Task: estimate the DFT-PBEsol result for a substitutional vanadium impurity at the Al site in NiAs-type aluminum arsenide [#194] (1/36 substitution) (remark: doubtful).
Answer: N(E) within ~0.4 eV of E<sub>F</sub> 0.281 states/eV per atom

Task: estimate the DFT-PBEsol result for tetragonal Pd<sub>5</sub>Cu<sub>4</sub> (110) [#139] (slab thickness = 11.4 Å).
Answer: theoretical band gap 0.00 eV

Task: estimate the HSE06+D3 result for a sheet of In4Se3S [P2/m] (1 layer).
Answer: electron affinity (EA) 4.15 eV

Task: estimate the DFT-HSE06 result for a substitutional Mg impurity at the In site (Mg<sub>In</sub>) (next to 2 As and 2 P) in tetragonal In<sub>5</sub>GaP<sub>4</sub>As<sub>2</sub> [#115] (1/10 substitution).
Answer: theoretical largest energy gap near the Fermi level 1.019 eV and theoretical electronic gap between occupied and empty levels 0.000 eV

Task: estimate the DFT-PBEsol result for monoclinic Mg<sub>2</sub>YGa<sub>4</sub> (001) [#15] (slab thickness = 8.7 Å).
Answer: workfunction 3.93 eV

Task: estimate the DFT (LDA) result for W substituting for Ti in Zr2TiC3 [I4/mmm] (1 in 5) (remark: doubtful: it includes the strain energy of another functional's geometry).
Answer: energy of substitution 0.99 eV

Q: What does mBEEF give for S substituting for O (site 1 of 9) in TiO [Pm] (1 in 18) (remark: doubtful: it includes the strain energy of another functional's geometry)?
A: The energy of substitution is 4.88 eV.

Task: estimate the DFT-PBEsol result for the neutral Al vacancy (V<sub>Al</sub>) in tetragonal Fe<sub>2</sub>GaAl [#123] (32 atoms per supercell) (remark: doubtful).
Answer: total spin magnetic moment of the cell 12.66 μB

Task: estimate the DFT-HSE06 result for tetragonal Mo<sub>2</sub>RhNi [#123].
Answer: theoretical band gap 0.00 eV

Q: What does DFT-HSE06 give for hexagonal La<sub>3</sub>RhAl<sub>3</sub>Sn<sub>2</sub> (10-10) [#189] (slab thickness = 6.4 Å)?
A: The theoretical band gap is 0.00 eV.

Task: estimate the DFT-r2SCAN result for rhombohedral TaNbCN [#166].
Answer: a-axis length 3.147 Å and c-axis length 30.94 Å

Q: What does r2SCAN+D4 give for a substitutional P impurity at the Se site (P<sub>Se</sub>) in monoclinic Cd<sub>6</sub>S<sub>5</sub>Se [#10] (1/4 substitution)?
A: The energy of substitution is 2.25 eV.

Q: What does DFT-PBEsol give for Se substituting for P (6-fold site) in Mo2P3 [P-6m2] (1 in 21)?
A: The energy of substitution is 1.64 eV.

Q: What does PET-OMat-S (machine-learned potential) give for the (101) surface of Cr8Rh [I4/mmm] (10.8 Å film)?
A: The surface energy σ is 2.91 J m⁻².

Q: What does AM05 give for a substitutional Ag impurity at the Au site (Ag<sub>Au</sub>) in tetragonal Be<sub>12</sub>Au [#139] (1/4 substitution) (remark: doubtful: it includes the strain energy of another functional's geometry)?
A: The energy of substitution is 0.46 eV.

Q: What does r2SCAN+D3(BJ) give for Sb substituting for Se (site 4 of 4) in W3MoSe8 [P-6m2] (1 in 24)?
A: The a-axis length is 3.310 Å, the c-axis length is 26.10 Å, the avg. dopant–NN distance (3 neighbors) is 2.738 Å and the relative change in mean atomic volume is 0.545 %.